RbNaMn2O4 (space group C2/m)
functional: r2SCAN+U+rVV10
density: 4.80 g/cm³
energy above competing phases: 49 meV/atom

Cs2 F6 K1 Tb1 (space group Fm-3m)
functional: GGA-PBE
density: 4.29 g/cm³
energy above competing phases: -33 meV/atom